Simulation summary

| Crystal | Symmetry | Case | Functional | Remark | Result |
|---|---|---|---|---|---|
| fluorite-type PtAl2 | - | lithium atom occupying a platinum lattice site, 1 of 16 replaced | MS0 | - | average DOS within approximately ±0.4 eV of the Fermi level 0.362 states/eV per atom |
| Pd3TlH | Pm-3m | neutral H vacancy, 40-atom cell | HSE06 hybrid DFT | - | average DOS within approximately ±0.4 eV of the Fermi level 0.121 states/eV per atom |
| Ba2PtPdGa6 | R-3m | neutral Pd vacancy, 40-atom cell, from the pure elements | HSE06 hybrid DFT | doubtful: it includes the strain energy of another functional's geometry | formation energy 2.0 eV |
| NbAuAl | P-6m2 | - | r2SCAN meta-GGA | - | a 4.386 Å; unit-cell parameter c 3.037 Å; mass per unit volume 10.40 g/cc; average distance from each atom to its closest neighbor 2.672 Å; min. internuclear distance 2.532 Å |
| Hf4SiN3 | P63/mmc | neutral carbon in an interstitial position, vs. pure elements, 48 atoms/cell | r2SCAN meta-GGA | - | formation energy 0.0 eV |
| Nb2V2C3 | C2/m | (001) face, d_slab = 14.9 Å | r²SCAN+SOC | doubtful: it includes the strain energy of another functional's geometry | E_surf 2.4 J/m² |
| Sc5In2Al | Fmmm | zinc atom occupying an aluminum lattice site, 1 of 4 replaced | HSE06 hybrid DFT | - | ΔE_sub 0.6 eV |
| Zr3InB | Pm-3m | - | HSE06 hybrid DFT | - | average DOS within approximately ±0.4 eV of the Fermi level 0.420 states/eV per atom; GH 91.45 GPa; VRH-averaged elastic modulus E 220.0 GPa; single-crystal elastic constant C11 280.4 GPa; single-crystal elastic constant C12 44.83 GPa; single-crystal elastic constant C44 77.15 GPa |
| TaWSe3Te | P3m1 | neutral antisite tellurium on the tungsten sublattice (next to 6 Se), vs. pure elements, 36 atoms/cell | OFR2 | doubtful: it includes the strain energy of another functional's geometry | formation energy 3.6 eV |
| alpha-BiFeO3 | - | palladium atom occupying an iron lattice site, 1 of 6 replaced | WC | - | total magnetic moment per cell 4 μB; maximum local spin moment 3.475 μB |
| Pd2InGa | P63/mmc | - | DFT (PBEsol) | - | average DOS within approximately ±0.2 eV of the Fermi level 0.280 states/eV per atom; GH 46.78 GPa; VRH-averaged elastic modulus E 125.8 GPa; single-crystal elastic constant C11 205.2 GPa; single-crystal elastic constant C12 110.8 GPa; single-crystal elastic constant C13 112.2 GPa |
| KLiS | P4/nmm | (100) face, d_slab = 17.1 Å | HSE06 hybrid DFT | - | E_surf 0.4 J/m² |